| crystal | case | functional | remark | result |
|---|---|---|---|---|
| TiBr$_4$ adsorbate on Al-terminated γ-TiAl (110) | - | RPBE//rev-vdW-DF2 | the same calculation in rev-vdW-DF2 missed its lab check | E$_{ad}$ (negative = bound) -1.18 eV; formation energy referenced to solid Ti and gas-phase HBr and H$_2$ -5.94 eV |
| phenol adsorbed on bare Ru(0001) | coverage 0.99 per nm², intact | r²SCAN+rVV10 | this method missed its lab check | energy of adsorption, negative when adsorption is favorable -2.92 eV |
| Si$_2$Cl$_6$/amorphous InGaZnO$_4$ adsorption system with a bare substrate | molecularly adsorbed at 0.86 per nm² | RPBE-D3//r²SCAN+rVV10 | not checked against measurements; one small patch, and a learned potential made the glass; at best metastable, as a reacted form is lower in r2SCAN+rVV10 | energy of adsorption, negative when adsorption is favorable -1.28 eV |
| Si$_2$H$_6$ adspecies on the Si-terminated (011) surface of IrSi (cell axes b < a < c) | - | optB88-vdW//rev-vdW-DF2 | the same calculation in rev-vdW-DF2 missed its lab check; some starts fell apart, so it may be short-lived | E$_{ad}$ (negative = bound) -0.47 eV; ΔE$_{form}$ (ref. SiH$_4$(g) and H$_2$(g)) -0.34 eV |
| OH adsorbed on bare β-Si3N4(0001) | coverage 0.67 per nm², intact | ωB97M-V//r²SCAN+rVV10 | not checked against measurements; the surface is metastable, as it has a lower form | energy of adsorption, negative when adsorption is favorable -4.24 eV |
| SF$_6$ on Si(100)-(2×1) with each dimer atom capped by a single F | molecularly adsorbed at 0.85 per nm² | RPBE-D3//r²SCAN+rVV10 | not checked against measurements; at best metastable, as a reacted form is lower in r2SCAN+rVV10 | energy of adsorption, negative when adsorption is favorable -0.13 eV |
| H/monolayer WS$_2$ (freestanding) | surface coverage 0.72 /nm² | HSE06-D3//r²SCAN+rVV10 | not checked against measurements | energy of adsorption, negative when adsorption is favorable -0.41 eV; adsorption energy with respect to 1/2 H$_2$(g) 1.86 eV |
| SiH$_3$(NiPr$_2$) on fluorinated m-ZrO$_2$($\bar{1}$11), surface F density 18.0 × 10¹⁴ cm⁻² | molecularly adsorbed at 0.75 per nm² | rev-vdW-DF2//r²SCAN+rVV10 | not checked against measurements; the surface is metastable, as it has a lower form; a bond of the surface opens | energy of adsorption, negative when adsorption is favorable -0.77 eV |
| SiMe3(NMe2) adsorbed on Ge(100)-(2×1), with one H on each dimer atom | molecularly adsorbed at 0.78 per nm² | rev-vdW-DF2//r²SCAN+rVV10 | not checked against measurements | energy of adsorption, negative when adsorption is favorable -0.44 eV |
| SiH4 adsorbed on AlN(10-10), with one OH on each top Al and one H on each top N | coverage 1.08 per nm², intact | r²SCAN+rVV10 | not checked against measurements; the surface is metastable, as it has a lower form | energy of adsorption, negative when adsorption is favorable -0.31 eV |
| CF$_4$/monoclinic HfO$_2$($\bar{1}$11) adsorption system, bare surface | molecularly adsorbed at 0.76 per nm² | rev-vdW-DF2//r²SCAN+rVV10 | not checked against measurements | energy of adsorption, negative when adsorption is favorable -0.26 eV |
| SiMeCl3 adsorbed on fluorinated α-Al2O3(0001), with 15.3 bridging F per nm² | molecularly adsorbed at 0.73 per nm² | rev-vdW-DF2//r²SCAN+rVV10 | not checked against measurements | energy of adsorption, negative when adsorption is favorable -0.29 eV |
| NH$_3$ on an initially clean (110) surface of GaAs | molecularly adsorbed at 0.74 per nm² | RPBE-D3//r²SCAN+rVV10 | the same calculation in r2SCAN+rVV10 missed its lab check | energy of adsorption, negative when adsorption is favorable -1.07 eV |
| benzene adsorbed on bare Ir(111) | molecularly adsorbed at 0.98 per nm² | rev-vdW-DF2 | the same calculation in r2SCAN+rVV10 missed its lab check | energy of adsorption, negative when adsorption is favorable -2.06 eV |
| RuCp2 adsorbed on α-cristobalite SiO2(101) with 2.4 OSiMe3 and 2.4 OH per nm² | molecularly adsorbed at 0.61 per nm² | RPA@PBEsol//r²SCAN+rVV10 | not checked against measurements; one of several forms of this termination | energy of adsorption, negative when adsorption is favorable -0.38 eV |
| Al(CH3CH(CH2)CH3)2(iPr-amd) adsorbed on Al-terminated θ-CuAl2(001) | iPr-amd: N,N'-diisopropylacetamidinate | rev-vdW-DF2 | this method missed its lab check | E$_{ad}$ (negative = bound) -1.12 eV; formation energy w.r.t. Al(s) + CH$_4$(g) + NH$_3$(g) + H$_2$(g) 9.38 eV |